First-principles data

At the r2SCAN level, the neutral Pt_Hf defect in tetragonal intermetallic Hf₂Pt₉Ga (P4/mmm, no. 123) (24-atom supercell, referenced to the pure elements) shows an energy of formation of 5.23 eV.
At the PBEsol level, the neutral V_Si defect in orthorhombic scandium gallium silicide (Sc₄Ga₃Si) (Pmm2, no. 25) (32-atom supercell, referenced to the pure elements) shows an energy of formation of 2.83 eV.
At the r2SCAN level, the neutral V_Ge defect in hexagonal titanium tantalum germanide (Ti₃Ta₂Ge₃) (P6₃/mcm, no. 193) (32-atom supercell, referenced to the pure elements) shows an energy of formation of 3.69 eV.
According to PBEsol, the neutral V_Sc defect (next to 1 Sb and 5 Te) in orthorhombic Sb1 Sc4 Te3 (Cmmm, no. 65) (32-atom supercell, referenced to the pure elements) has an energy of formation of 0.55 eV.
At the HSE06 level, the neutral Si_Tc defect in B20 TcSi (Tc-rich limit, 32-atom supercell) (remark: doubtful: it includes the strain energy of another functional's geometry) shows an energy of formation of 2.93 eV.
According to PBEsol, the neutral V_As defect (site 1 of 4) in rhombohedral indium aluminum arsenide (InAl₅As₆) (R3, no. 146) (24-atom supercell, referenced to the pure elements) (remark: doubtful) has an energy of formation of 4.09 eV.
According to r2SCAN+SOC, a neutral Nb vacancy (site 1 of 4) in TiNb15 (Pm-3m) (32-atom cell, Ti-rich) has an energy of formation of 2.55 eV.
At the PET-OMat-S (machine-learned potential) level, the neutral Hᵢ defect in rhombohedral intermetallic MgCu₅ (R32, no. 155) (Mg-rich limit, 24-atom supercell) shows an energy of formation of 0.27 eV.
According to HSE06, the neutral Zn_Hf defect in tetragonal zinc hafnium nitride (ZnHfN₂) (I-42d, no. 122) (32-atom supercell, referenced to the pure elements) (remark: doubtful: it includes the strain energy of another functional's geometry) has an energy of formation of 7.85 eV.
At the r2SCAN+D3(BJ) level, the neutral V_Ta defect (next to 6 Ir, 5 Si, 2 Ta and 2 Zr) in monoclinic zirconium tantalum iridium silicide (ZrTa₃Ir₄Si₄) (Pm, no. 6) (24-atom supercell, referenced to the pure elements) shows an energy of formation of 3.32 eV.
At the rev-vdW-DF2 level, the neutral V_S defect (site 3 of 3) in hexagonal Mo1 S6 Te2 W3 (P-6m2, no. 187) (36-atom supercell, referenced to the pure elements) shows an energy of formation of 3.39 eV.
At the r2SCAN+rVV10 level, the neutral V_Br defect in a sheet of Br2 F1 Y1 (36-atom supercell, referenced to the pure elements) (remark: doubtful: it includes the strain energy of another functional's geometry) shows an energy of formation of 4.62 eV.
According to vdW-DF-cx, the neutral As_In defect in orthorhombic indium aluminum arsenide (InAl₃As₄) (I2₁2₁2₁, no. 24) (32-atom supercell, referenced to the pure elements) (remark: doubtful: it includes the strain energy of another functional's geometry) has an energy of formation of 1.65 eV.
At the PBEsol level, the neutral V_N defect in hexagonal N2 S1 Sc4 Sn1 (P-6m2, no. 187) (32-atom supercell, referenced to the pure elements) shows an energy of formation of 4.84 eV.
According to MACE-MPA-0 (machine-learned potential), the neutral Sᵢ defect in rhombohedral cadmium zinc sulfide (CdZn₂S₃) (R3m, no. 160) (24-atom supercell, referenced to the pure elements) (remark: doubtful) has an energy of formation of 1.52 eV.
At the PBEsol level, the neutral Mo_Co defect in tetragonal molybdenum cobalt nickel silicide (MoCoNi₂Si₅) (I-4m2, no. 119) (45-atom supercell, referenced to the pure elements) shows an energy of formation of 2.23 eV.